{"formula": "kagome-staircase Ni3V2O8", "case": "Ir-for-vanadium substitution, 1 in 4", "xc": "DFT (r2SCAN)", "net spin magnetization integrated over the cell [Bohr magnetons]": 12, "maximum atom-resolved spin moment [Bohr magnetons]": 1.633}
{"formula": "β-CuCNS", "sg": "P6_3mc", "case": "Be-for-Cu substitution, 1 in 8", "xc": "r²SCAN+D3(BJ)", "remark": "doubtful: the moment doesn't fit the electron count, so bands are partly filled on this k-mesh", "net spin magnetization integrated over the cell [Bohr magnetons]": 0.700, "maximum atom-resolved spin moment [Bohr magnetons]": 0.068}
{"formula": "double perovskite MgLa2GeO6", "case": "As-for-O substitution, 1 in 18", "xc": "DFT (PBEsol)", "remark": "doubtful", "net spin magnetization integrated over the cell [Bohr magnetons]": 0.125, "maximum atom-resolved spin moment [Bohr magnetons]": 0.038}
{"formula": "CrPO5", "sg": "Cc", "case": "neutral O vacancy (site 1 of 5), 28-atom cell", "xc": "DFT (r2SCAN)", "net spin magnetization integrated over the cell [Bohr magnetons]": 6, "maximum atom-resolved spin moment [Bohr magnetons]": 2.272}